DFT results

CdCl2 in R-3m by PBE+D3(BJ) => lattice constant a 3.856 Å, lattice constant c 17.57 Å, density 4.034 g/cm³, mean distance to the nearest neighbour 2.652 Å, mean distance from Cl to its 3 nearest neighbours 2.652 Å; vs experiment: a = 3.854, c = 17.46 Å (hexagonal), density 4.05 g/cm³ (given as relative density)
ZrTi3O8 in Pm, monoclinic by LDA => lattice constant a 5.995 Å, lattice constant b 3.754 Å, lattice constant c 9.136 Å, density 2.931 g/cm³, mean distance to the nearest neighbour 1.845 Å, β of the conventional cell 90.85 °